Simulation summary

Within DD-PBE0 on HSE06 geometries, interstitial Cr in diamond cubic Si in Fd-3m (charge +1, spin 5/2, about Td symmetry, nucleus: Si with 4 Si at 2.35 to 2.42 Å and 1 Cr at 2.75 Å, 2.75 Å from the atom with the most spin, mean of 6 alike) is found to have a ∫(ρ↑ − ρ↓) dV over the atom's Voronoi cell of 0.064 electrons. Within r2SCAN on HSE06 geometries, cobalt at an interstitial site (Co_i) in 4H-silicon carbide in P63mc, #186 (4H polytype, charge 0, spin 1/2, about Cs symmetry, nucleus: Si with 4 C at 1.86 to 1.98 Å and 1 Co at 2.24 Å, 2.24 Å from the atom with the most spin) (remark: this charge is never the stable one) is found to have a ∫(ρ↑ − ρ↓) dV over the atom's Voronoi cell of -0.007 electrons.